First-principles data

[PBE0-D3(BJ)//ωB97X-D3(BJ) (ωB97X-V for some structures)] gas-phase reaction Ru(cymene) + C6H5OH → RuH(OC6H5)(cymene), second reactant: a molecular model of a phenolic hydroxyl; surface modeled: an oxidised carbon mask, or a resist; cymene: p-cymene (remark: not checked against measurements; another of the model's groups binds in the highest saddle, which may lie too low): Δ‡H at 298 K (singlet PES, referenced to separated reactants) = -68.7 kJ/mol
[GGA-PBEsol] ruthenium (P6_3/mmc, no. 194), random distribution of V on the Ru sublattice, 12.0 per 100 lattice sites: density of states at the Fermi level = 0.85 states/(eV atom)